Calculated properties

Within r²SCAN on HSE06 geometries, the C-O pair (C_i–O_i) in 4H-silicon carbide (4H polytype, charge +1, spin 1/2, about Cs symmetry, nucleus: C with 1 O at 1.46 Å, 1 C at 1.48 Å and 2 Si at 1.86 Å, 1.48 Å from the atom with the most spin) (remark: in a test radical the isotropic part was over 25% off the all-electron value) is found to have an isotropic ¹³C hyperfine coupling a of -18.3 MHz and an axial ¹³C hyperfine coupling b (A∥ = a + 2b) of 3.91 MHz.
Within PBEsol + transition-state theory with r²SCAN vibrations, the Al adatom on Al3Li(110) (L12 structure, Al/Li-terminated) (surface atoms displaced to the lowest-energy structure found in the as-cut cell) (remark: the same calculation in r2SCAN missed its lab check on pure metals' adatoms; its lowest form is Al on Li's site plus Li adatom; this form of the face wouldn't be stable in equilibrium) is found to have a log10 of the defect's own diffusion coefficient in cm²/s at 300 °C (across [001]) of -6.2, a log10 of the surface mass-transport diffusivity δD in cm³/s at 100 °C (across [001], stoichiometric crystal) of -20.8, a log10 of the surface mass-transport diffusivity δD in cm³/s at 300 °C (across [001], stoichiometric crystal) of -16.7 and a log10 of the surface mass-transport diffusivity δD in cm³/s at 400 °C (across [001], stoichiometric crystal) of -15.5.
Within r2SCAN, alumina (Al2O3) (space group R-3c, rhombohedral) (corundum structure, uniaxial tension along [10-11], all other stress components relaxed) is found to have a volume change (at 1% tensile strain) of 0.6 %, a volume change (at 2.5% tensile strain) of 1.5 %, a volume change (at 5% tensile strain) of 3.0 %, a volume change (at 7.5% tensile strain) of 4.5 %, a volume change (at 10% tensile strain) of 6.2 % and a volume change (at 12.5% tensile strain) of 8.1 %.
Within r²SCAN+rVV10, trichloro(cyclopentadienyl)hafnium adsorbed on H-terminated Si(100)-(2×1), one H per surface dimer atom (slab cell with a surface area of 1.18 nm²) is found to have a shortest distance from the molecule's Hf to the surface's H of 3.00 Å.
Within HSE06, O-vacancy defect near the interface of an amorphous HfO2 film on amorphous InGaZnO4 (5.2 Å from interface 2 in a-InGaZnO4, coordinated by 1 Ga and 2 In) (remark: one site in one model) is found to have a net spin moment (charge state +2) of 0.00 μB and a shortest distance across the vacancy, Ga-In (charge state +2) of 3.39 Å.
Within HSE06 (partly with r²SCAN force constants) + T-matrix and Boltzmann transport, Fe replacing In (Fe_In) in indium gallium zinc oxide (ZnInGaO4) (space group R3m, rhombohedral) (ordered host lattice, charge-neutral defect with 5 unpaired electron spins, N_defect = 1 x 10^20 cm^-3) (remark: the same calculation in r2SCAN missed its lab check; leaves out scattering by the defect's spin or reorientation; the real, disordered material conducts heat much less well) is found to have a lattice thermal conductivity at 300 K (perpendicular to c) of 26.7 W/(m K) and a lattice thermal conductivity at 300 K (along c) of 18.9 W/(m K).
V_O with added S near the a-SiO2/a-InGaZnO4 interface (model 2) (z = 1.3 Å into amorphous InGaZnO4, with z = 0 at interface 2) was studied in r2SCAN (remark: one site in one model; a metastable level in HSE06; the glass itself may hold the carrier; the same calculation in HSE06 missed its lab check), where its transition level above valence band of amorphous InGaZnO4 (+1/0) equals 0.23 eV.
HfI4 adsorbed on a full inhibitor layer of butanal (bound by butanal → C4H7O* + ½ H2; 4.0 per nm²), less one molecule per cell, on clean W(110) (slab cell with a surface area of 1.48 nm²) was studied in optB88-vdW//r²SCAN+rVV10 (remark: not checked against measurements), where its molecular adsorption energy (negative if bound) equals -1.78 eV.
Within ωB97M-V//ωB97X-D3(BJ), the removal of OH from gaseous RhO(OH) to leave RhO (remark: not checked against measurements) is found to have a bond dissociation energy at 0 K of 3.03 eV.
Cr on Si's site in zinc-blende GeSi (space group F-43m) (ordered model, neutral, 2 unpaired electrons, 1e20 defects/cm³) was studied in r²SCAN + T-matrix and Boltzmann transport (remark: this method missed its lab check; leaves out scattering by the defect's spin or reorientation; the real, disordered material conducts heat much less well), where its lattice thermal conductivity at 300 K (free paths limited by boundaries to 20 nm) equals 7.61 W/(m K), its lattice thermal conductivity at 300 K (free paths limited by boundaries to 100 nm) equals 15.2 W/(m K) and its lattice thermal conductivity at 300 K (free paths limited by boundaries to 1000 nm) equals 28.1 W/(m K).
perovskite-phase LaAlO3 ((110) film at -2% biaxial strain, space group Imma, pseudocubic axes a ≤ b, single domain at 0 K and fixed strain) was studied in LDA (remark: not checked against measurements), where its permittivity between fields of ±1 MV/cm (normal to the film) equals 23.3, its polarization induced by 1 MV/cm (normal to the film) equals 1.97 μC/cm² and its energy density stored at 1 MV/cm (normal to the film) equals 0.99 J/cm³.
a single nickel adatom on Ni(111) under a 1.5% biaxial tensile strain was studied in transition-state theory on r²SCAN+rVV10 with RPBE's prefactor (remark: not checked against measurements), where its rate per path of hopping in the easiest direction (25 °C) equals 6.1e+10 s⁻¹.
A Si atom (in SiH2; bonded to 2 H, and to 2 N of the surface) of the adsorbed product of the step N-H* + N-SiH3* → (N)2SiH2* + H2 (earlier: SiH3(NiPr2) binds at N-H and loses NiPr2 as HNiPr2) on β-Si3N4(0001) with 6.0 NH2 and 6.0 NH per nm² (coverage 0.67 per nm²) was studied in r²SCAN+rVV10 (remark: the product may have lower forms), where its shortest bond length Si-H equals 1.47 Å, its longest bond length Si-H equals 1.49 Å, its shortest bond length Si-N (to the surface) equals 1.74 Å, its longest bond length Si-N (to the surface) equals 1.76 Å and its height above the adsorbate-free surface's top heavy atom equals 0.0 Å.
Bi on Al's site in wurtzite AlN (space group P63mc) (charge +2, no free-carrier scattering, 1e20 defects/cm³) was studied in PBEsol (partly with r²SCAN force constants) + T-matrix and Boltzmann transport (remark: the same calculation in r2SCAN missed its lab check on dopants that give free carriers; the defect's scattering is probably a little low; from a small supercell, whose images affect the defect strongly), where its lattice thermal conductivity at 300 K (perpendicular to c) equals 96.1 W/(m K) and its lattice thermal conductivity at 300 K (along c) equals 100 W/(m K).
A Zn atom (bonded to 4 O; 3.61 Å from the defect) at an O vacancy (charge +2; the missing O was bonded to 2 In and 2 Zn; nearest metals In at 1.8 Å, Zn at 2.2 Å, Zn at 2.5 Å, In at 2.9 Å and Zn at 3.2 Å) in amorphous oxide of In and Zn in the atomic ratio 1:5 was studied in r2SCAN (remark: such values missed their lab check; a learned potential made the glass), where its quadrupole coupling C_Q of ⁶⁷Zn equals -12.6 MHz and its field-gradient asymmetry η equals 0.78.
an isolated pair of neutral H and Li atoms (lowest electronic state found, relative to the separate atoms) was studied in scalar-relativistic ωB97M-V (remark: not checked against measurements), where its interaction energy (0.25 Å apart) equals 64.81 eV, its interaction energy (0.3 Å apart) equals 47.64 eV, its interaction energy (0.35 Å apart) equals 36.59 eV, its interaction energy (0.4 Å apart) equals 28.83 eV, its interaction energy (0.45 Å apart) equals 23.56 eV and its interaction energy (0.5 Å apart) equals 18.33 eV.
Within r2SCAN, the O-site F dopant in amorphous InGaZnO (In/Ga/Zn = 3/1/1) (O site originally coordinated by Ga (2.00 Å) and three In (2.19, 2.32, 2.34 Å), EF at the CBM, referenced to ½F2 and ½O2) (remark: a learned potential made the glass; not checked against measurements; one site in one model; in a larger cell the conduction band may take its electrons) is found to have a formation energy (charge -1) of 0.37 eV.
P63mc 4H-SiC with 2.78% Te occupancy of the C sublattice (1.3×10²¹ cm⁻³) (periodic array of neutral dopants, site beside 4 Si (hexagonal), at the undoped r2SCAN lattice, site symmetry m, no spin-orbit coupling) was studied in TASK on r²SCAN geometries (remark: not checked against measurements; another form is close in energy, and other methods may prefer it; the valence band edge is ill-defined), where its calculated mean energy of the lowest impurity band in the gap (above the valence band edge) equals 0.13 eV, its calculated bottom of the lowest impurity band in the gap (above the valence band edge) equals -0.25 eV, its calculated top of the lowest impurity band in the gap (above the valence band edge) equals 0.53 eV, its filling of the lowest impurity band in the gap equals 100 %, its share on Te of the lowest impurity band in the gap equals 26 % and its share on Te's neighbors of the lowest impurity band in the gap equals 7 %.
Within HSE06, Sr replacing Ga (Sr_Ga) in hexagonal gallium nitride (spin magnetic moments of 2 and 1 μB in charge states +1 and 0, respectively) (remark: the carrier changes its orbital on the way; from an extrapolated curve; such barriers missed their lab check, and real ones can be far lower) is found to have a Marcus capture barrier (hole capture at charge 0) of 0.04 eV.
Within r²SCAN+rVV10, ZrO2 in the tetragonal P42/nmc structure with Be replacing 3.12% of the cations, charge-balanced by vacancies on 1.56% of the O sites (Zr31BeO63 SQS supercell, one configuration, matched to the polar phase's (001) plane at +2% biaxial strain, own lowest-energy orientation) (remark: not checked against measurements; the tetragonal cell is distorted, and is tetragonal only on average) is found to have a mean optical permittivity of 4.85.
Within r²SCAN+rVV10 on r²SCAN geometries, cleavage along the (211) plane of ruthenium aluminide (RuAl) (space group Pm-3m, cubic) (ruthenium and aluminum in the top layer of each fracture surface, split between planes spaced 1.22 Å apart) (remark: not checked against measurements; r2SCAN probably overstates the clean faces' magnetism) is found to have a relaxed work of separation (both faces together, in the 1×1 cell) of 6.07 J/m², a rigid work of separation (both faces together, unrelaxed) of 6.27 J/m² and a peak traction (in rigid separation, estimated at r2SCAN's peak opening) of 36.5 GPa.
wurtzite GaN with La on 16.7% of the cation sites ((0001) film at -1% biaxial strain, one quasi-random Ga40La8N48 cell, single domain) was studied in r2SCAN (remark: not checked against measurements), where its elastic constant C11 equals 270 GPa, its elastic constant C12 equals 135 GPa, its elastic constant C13 equals 105 GPa, its elastic constant C33 equals 295 GPa and its elastic constant C44 equals 64 GPa.
the gas-phase dissociative electron attachment e⁻ + SnOF → SnO⁻ + F was studied in CCSD(T)//ωB97X-D3(BJ) (remark: not checked against measurements), where its thermochemical threshold energy at 0 K equals 2.21 eV.
Within LDA + Kubo-Greenwood on PBEsol geometries, randomly placed Al atoms on Ti sites in TiAl (space group P4/mmm) (2.9 per 100 lattice sites, or 6% of the Ti sites, atoms at rest, averaged over directions) (remark: not checked against measurements) is found to have a residual resistivity of 42.3 μΩ cm and a residual resistivity per defect concentration of 14 μΩ cm per % of sites.